DFT results

Q: What does PBE0-D3(BJ)//ωB97X-D3(BJ) give for the AlH(CH3)2···AlH2(CH3) product complex formed by gas-phase ligand exchange between Al(CH3)3 and AlH3 (spin singlet) (remark: not checked against measurements)?
A: The relative enthalpy ΔH at 298 K (isolated reactants taken as zero) is -154.4 kJ/mol.

Q: What does RPBE//r2SCAN+rVV10 give for the reaction Al(acnac)2* + Hacnac(g) → Al(acnac)3* + H* (on O) (acnac = 4-iminopent-2-en-2-olate) at a top Al atom (originally bonded to 3 O) on bare a-Al2O3 (surface area of 1.11 nm² per cell) (remark: not checked against measurements; a state may be metastable; crowded by its periodic images; one patch of a glass that a learned potential made)?
A: The ΔE_rxn for the ligand-uptake step is 0.99 eV.

Q: What does HSE06 on r2SCAN+rVV10 geometries give for polar orthorhombic (Pca21) HfO2 with Ga on 18.8% of the cation sites and compensating vacancies on 4.69% of the O sites (stress-free, one quasi-random Hf26Ga6O61 cell, lowest unconstrained path found for polarization reversal in 32 formula units) (remark: not checked against measurements)?
A: The polarization switching barrier is 87.1 meV per formula unit.

Q: What does DD-PBE0 on HSE06 geometries give for the phosphorus–boron complex (P_{Si}–B_{Si}) in β-silicon nitride (q = +1, S = 1/2, approximately C1 symmetry)?
A: The total boron spin population is -0.01 electrons, the total nitrogen spin population is 1.01 electrons, the total phosphorus spin population is 0.00 electrons and the total silicon spin population is 0.00 electrons.

Q: What does LC-ωPBE-D3(BJ)/SMD//B3LYP-D4 give for the breaking of the silicon-silicon bond in SiH2(SiH3)-SiH3 (a molecular model of silicon) by the F⁻ ion in water (1 further explicit water, etchant at 1 mol/L, associative path) (remark: this method missed its lab check; the change with temperature is unreliable; rough, as its top isn't a saddle; with so few waters the separated reactants lie too high, so the etchant seems too reactive)?
A: The per-bond log10 TST rate (rate in s⁻¹) for 1 M etchant at T = 80 °C is -0.4.

Task: estimate the ωB97M-V//PBE0-D3(BJ) result for the gas-phase reaction SiCl3(NMe2) → SiHCl3 + MeN=CH2 (remark: not checked against measurements).
Answer: enthalpy of activation, ΔH‡, at T = 298 K for one step 318.7 kJ/mol, one-step free-energy barrier, ΔG‡, at T = 298 K and p = 1 bar 319 kJ/mol, one-step free-energy barrier, ΔG‡, at T = 500 K and p = 1 bar 321 kJ/mol and one-step free-energy barrier, ΔG‡, at T = 700 K and p = 1 bar 322 kJ/mol

Task: estimate the optB88-vdW//r2SCAN+rVV10 result for the reaction Ta(NMe2)5 → C10H29N5Ta* + H* (by C-H scission; Ta(NMe2)5 = pentakis(dimethylamido)tantalum) on clean Cu(111) surface (A = 0.88 nm² per cell) (remark: not checked against measurements).
Answer: E(adsorbed products) − E(separated reactants) -0.72 eV

Task: estimate the PBEsol + Boltzmann transport with a constant mean free path result for Y2Ir3Si5 (Ibam) (r2SCAN structure, axes c < a < b) (remark: the same calculation in r2SCAN missed its lab check).
Answer: apparent Hall density at T = 295 K based on the magnitude of the average RH 3.39 ×10²² cm⁻³ and Hall mobility per nm of mean free path at 295 K 0.637 cm²/(V s)